Calculated properties

crystal; symmetry; experiment; method; result
K3Cu2O4; Cmcm; -; r2SCAN; "crystal density 3.49 g/cm3; signed distance to the hull of all other phases (positive above) 9 meV per atom; atomization energy per atom 3.62 eV atom⁻¹"
iron(III) titanate (Fe2TiO5); No. 15; density = 4.81 g/cm³ (monoclinic, V3O5 type, single crystal, directly measured density, not X-ray); r2SCAN; "crystal density 4.80 g/cm3; atomization energy per atom 5.79 eV atom⁻¹"
Tl3AgSe2; No. 14; -; r2SCAN+rVV10; "crystal density 8.88 g/cm3; signed distance to the hull of all other phases (positive above) 30 meV per atom; atomization energy per atom 2.94 eV atom⁻¹"
LiNiI3; No. 161; -; r2SCAN; "crystal density 5.23 g/cm3; atomization energy per atom 2.67 eV atom⁻¹"
K2NaIF2; P4/mmm; -; r2SCAN; "crystal density 3.19 g/cm3; atomization energy per atom 3.47 eV atom⁻¹"
Cs2InGaSe4; No. 12; -; r2SCAN+rVV10; "crystal density 4.85 g/cm3; atomization energy per atom 3.38 eV atom⁻¹"
Rb3K5O4; No. 215; -; r2SCAN; "crystal density 3.10 g/cm3; signed distance to the hull of all other phases (positive above) 11 meV per atom; atomization energy per atom 2.60 eV atom⁻¹"
Cs2PtC2; P-3m1; -; PBE; "crystal density 5.35 g/cm3; atomization energy per atom 4.62 eV atom⁻¹"
Y2Mg2S5; No. 63; -; r2SCAN+rVV10; "crystal density 3.43 g/cm3; signed distance to the hull of all other phases (positive above) 36 meV per atom; atomization energy per atom 5.15 eV atom⁻¹"
rhombohedral chromic chloride; -; "CrCl3 (hexagonal): density = 2.87 g/cm³ (298 K); CrCl3 (phase not stated): cohesive energy = 3.19 eV per atom (heats of formation)"; r2SCAN+rVV10; "crystal density 2.98 g/cm3; signed distance to the hull of all other phases (positive above) -302 meV per atom; atomization energy per atom 3.51 eV atom⁻¹"
Li2CdCl4; No. 11; -; r2SCAN+rVV10; "crystal density 2.90 g/cm3; atomization energy per atom 3.19 eV atom⁻¹"
URuB; Pnma; -; r2SCAN; "crystal density 13.83 g/cm3; signed distance to the hull of all other phases (positive above) 198 meV per atom; atomization energy per atom 6.28 eV atom⁻¹; N(EF) 0.90 per eV per atom"
RbAs2F7; C2/c; -; r2SCAN; "crystal density 3.66 g/cm3; signed distance to the hull of all other phases (positive above) 32 meV per atom; atomization energy per atom 3.69 eV atom⁻¹"
CsHf2Se6; No. 71; -; r2SCAN+rVV10; "crystal density 6.79 g/cm3; signed distance to the hull of all other phases (positive above) 24 meV per atom; atomization energy per atom 4.69 eV atom⁻¹; N(EF) 0.07 per eV per atom"
Cs2CoFeO6; No. 11; -; r2SCAN+U; "crystal density 4.17 g/cm3; signed distance to the hull of all other phases (positive above) 235 meV per atom"
Zr2Ni3Si4; No. 64; -; PBE; "crystal density 6.30 g/cm3; signed distance to the hull of all other phases (positive above) -3 meV per atom; atomization energy per atom 5.79 eV atom⁻¹; N(EF) 0.40 per eV per atom"